At the r2SCAN+rVV10 level, the reaction MoO2(acac)2 → C10H13MoO6* + H* (by C-H scission, with the H going to the surface's N; MoO2(acac)2 = bis(acetylacetonato)dioxomolybdenum) on clean TiN(100) (1.78 nm² cell) (remark: crowded by its periodic images) shows a Bader charge on the reacting Ti atom in the transition state of 1.84 e, a Bader charge on the reacting N atom in the transition state of -1.72 e, a Bader charge on the reacting C atom in the transition state of -0.31 e and a Bader charge on the reacting H atom in the transition state of 0.32 e.